DFT results

non-crystalline In-Zn oxide of metal composition In:Zn = 5:1, In atom (bonded to 5 O; 3.56 Å from the defect) at interstitial H (charge -1; as a hydroxyl; nearest metals Zn at 2.5 Å, Zn at 2.6 Å, In at 2.7 Å, In at 2.7 Å and In at 2.8 Å) by r2SCAN (remark: not checked against measurements; a learned potential made the glass; it may ionize in a larger cell; metals trap two of the electrons, and in HSE06 such forms are almost never as stable as charge +1; without the cell's charged background, about 0.2 eV higher per unit of positive charge; with the core hole its sign may differ) => initial-state In 1s binding energy relative to the average for indium in the defect-free film -0.12 eV, In 1s binding energy shift in the initial-state approximation, relative to the same atom without the defect -0.03 eV